- phosphorus substituted for molybdenum at the (103)[010] symmetrical tilt grain boundary in C11b-structured MoSi2, one solute atom per 0.99 nm²: DFT (PBEsol) (remark: not checked against measurements) segregation energy at the most stable site, relative to a substitutional site in bulk MoSi2 (negative = favorable segregation) -1.40 eV